DFT results

With r2SCAN, we obtain for Sc₅Sb₄As (I4/mmm) an ε2^inter(3 eV) of 14 and an ε2^inter(5 eV) of 7.3. Calculations on CaCo₄Sn₆ (I4̄2m) with r2SCAN yield an ε2^inter(3 eV) of 20 and an ε2^inter(5 eV) of 10. Calculations on MgCo₂Al₉ (P6/mmm) with r2SCAN yield an ε2^inter(0.5 eV) of 24, an ε2^inter(0.75 eV) of 34, an ε2^inter(1 eV) of 36, an ε2^inter(1.25 eV) of 40, an ε2^inter(1.5 eV) of 23 and an ε2^inter(2 eV) of 26. Calculations on Y₃Ir₇Si₄ (C2/m) with r2SCAN yield an ε2^inter(3 eV) of 15 and an ε2^inter(5 eV) of 8.1.